First-principles data

At the GFN1-xTB (tight binding) level, hexagonal NbW3S8 [P-6m2] (ε_biax = -1.5% in the (0001) plane) shows an average DOS within approximately ±0.4 eV of the Fermi level of 0.264 states/eV per atom, a strain energy Es of 5.064 meV/atom and a direction-averaged in-plane stress σip (positive for tension) of -3.399 GPa.